orthorhombic NbVO4 (Pmc21) was studied in LDA, where its density of states within about 0.4 eV of the Fermi energy equals 0.610 states/eV per atom, its spin polarization near the Fermi level equals 65.38 % and its largest on-site spin moment equals 1.540 μB.
Within BEEF-vdW, HfZr3Ti4Ge4 (Amm2) is found to have a density of states within about 0.4 eV of the Fermi energy of 0.957 states/eV per atom.
Within vdW-DF-C09, orthorhombic InAu2Al2P5 (C2221) (in the unit cell of InGa2Al2P5) is found to have a density of states within about 0.4 eV of the Fermi energy of 0.402 states/eV per atom.
Within HSE06, orthorhombic BeCu2SnSe4 (Ama2) is found to have a density of states within about 0.4 eV of the Fermi energy of 0.165 states/eV per atom.
Ca3Mn2N4 (C2/m) (no spin) was studied in WC, where its density of states within about 0.4 eV of the Fermi energy equals 0.520 states/eV per atom.
monoclinic Ni2GaSnAl (P21/m) was studied in HISS, where its density of states within about 0.4 eV of the Fermi energy equals 0.168 states/eV per atom.
hexagonal ScTaZn4 (P63mc) was studied in r2SCAN-L, where its density of states within about 0.4 eV of the Fermi energy equals 0.974 states/eV per atom.
Within PBEsol, orthorhombic Ca2Ag (Pnma) is found to have a density of states within about 0.4 eV of the Fermi energy of 0.802 states/eV per atom and a relative energy vs. the I4/mcm polymorph of 19.63 meV atom⁻¹.